DFT results

DFT-r2SCAN predicts that GaZn₃Cu₆ (space group P2₁/m) has a Cu 3d projected DOS at the Fermi level (states/eV per Cu atom) of 0.082, a Zn 3d projected DOS at the Fermi level (states/eV per Zn atom) of 0.007, a Ga 4s projected DOS at the Fermi level (states/eV per Ga atom) of 0.090 and a Ga 4p projected DOS at the Fermi level (states/eV per Ga atom) of 0.39. r2SCAN+rVV10 shifted to the HSE06 gap gives Ag₂BaGeSe₂S₂ (space group C2) a RI (long-wavelength limit) of 2.53, a high-frequency dielectric constant of 6.43, a n at 589 nm of 2.74, a long-wavelength birefringence of 0.159, a birefringence at 589 nm of 0.222 and an absorption threshold for vertical transitions at α = 1 μm⁻¹ of 2.59 eV. DFT-r2SCAN predicts that PtRhV₂ (space group P4/mmm) has an unscreened Drude ħω_p of 5.64 eV, an unscreened plasma energy (minimum over polarisation directions) of 5.14 eV, a lowest plasmon energy of 12.06 eV, a plasmonic figure of merit −ε′/ε″ at 633 nm of 0.02, a solar-weighted absorptance of an optically thick sample of 36 % and a visible light transmittance of a 10 nm film of 10 %. r2SCAN+rVV10 predicts that SnAg₂Te₂ (space group Pm) has a cell volume per atom of 27.8 Å³ per atom. DFT-r2SCAN gives Ba₂CO₃F₂ (space group Pbcn) a F 2p orbital occupancy per atom of 5.8 and an occupied F 2p band centre relative to the VBM of -2.82 eV. r2SCAN+U predicts that FeBa₃O₄ (space group R-3c) has an effective hole mass parallel to the ab plane of 3.0 mₑ and a hole effective mass along [001] of 32 mₑ. DFT-r2SCAN predicts that Pd2SnS3 (space group P-3m1) has a ⟨V_Bader⟩(Pd) of 16.6 Å³, a ⟨V_Bader⟩(Sn) of 20.4 Å³ and a ⟨V_Bader⟩(S) of 20.9 Å³. DFT-r2SCAN predicts that Cu₄PdTi (space group F-43m) has an unscreened Drude ħω_p of 2.73 eV, a lowest plasmon energy of 8.75 eV, a solar-weighted absorptance of an optically thick sample of 39 %, a visible light transmittance of a 10 nm film of 17 % and a mean imaginary part of the interband dielectric function from 800 to 2500 nm of 47.